crystal	case	functional	remark	Bader charge of O (ground state) [e]	Bader charge of O (with the core hole, counting its charge) [e]
(101)-oriented α-cristobalite SiO2 with a single-silanol surface concentration of 4.9 × 10¹⁴ cm⁻²	surface O atom (bonded to H and Si, and to Al of the adsorbate; level with the adsorbate-free surface's top heavy atom) beside the adsorbed product of the step O-AlMe(OiPr)* + H → O-Al(OiPr)* + CH4 (earlier: AlMe2(OiPr) monomer binds at O-H and loses Me as CH4), surface coverage 0.61 nm⁻²	r2SCAN on r2SCAN+rVV10 geometries	the product may have lower forms	-1.55	-1.13